| Crystal | Space group | Case | Functional | Remark | Result |
|---|---|---|---|---|---|
| orthorhombic MnCoGe | Ima2, no. 46 | - | r²SCAN | - | density 7.97 g/cm³; energy above competing phases -9 meV/atom; cohesive energy 4.19 eV/atom; states at Fermi level 0.29 per eV per atom |
| (001) monoclinic KIr<sub>2</sub>O<sub>4</sub> surface | P2<sub>1</sub>/m, no. 11 | - | r²SCAN | - | surface energy 0.41 J/m2 |
| orthorhombic Cs<sub>2</sub>W<sub>2</sub>O<sub>7</sub> (cesium ditungstate) | Cmce, no. 64 | (010) surface | r²SCAN+U+rVV10 | - | surface energy 0.28 J/m2 |
| monoclinic Cu<sub>3</sub>Cd<sub>2</sub>Zn<sub>2</sub>Al<sub>3</sub>Te<sub>8</sub>Se<sub>2</sub> | C2, no. 5 | - | r²SCAN | - | calculated least direct gap 1.15 eV |
| Rb3Er2SbS6 | C2/m | - | r²SCAN | 4f moments left out | magnetic moment 0.00 μB/atom |
| KHTe2O6F2 | P1 | (011) surface | r²SCAN+rVV10 | - | surface energy 0.28 J/m2 |
| (11-1) monoclinic AgAuSe surface | C2/m, no. 12 | - | r²SCAN | - | surface energy 0.24 J/m2 |
| RhRu3Te8 | R-3 | - | r²SCAN | - | density 8.83 g/cm³; energy above competing phases 20 meV/atom; cohesive energy 3.94 eV/atom; states at Fermi level 0.39 per eV per atom |
| Au3Be2AgO8 | P2_1/m, no. 11 | - | r²SCAN+rVV10 | - | bulk modulus 137 GPa |
| triclinic Ti<sub>5</sub>W<sub>7</sub>O<sub>20</sub>(PO<sub>4</sub>)<sub>8</sub> | P-1, no. 2 | - | r²SCAN+U | - | volume 13.6 Å³/atom |
| RbAlTe2 | C2/c | - | the study of doping limits (r²SCAN+rVV10, against HSE06's band edges) | - | n-type doping limit below the conduction-band bottom 0.57 eV |
| hexagonal CaAuSb | P6<sub>3</sub>/mmc, no. 194 | - | r²SCAN | - | formation energy -0.92 eV/atom |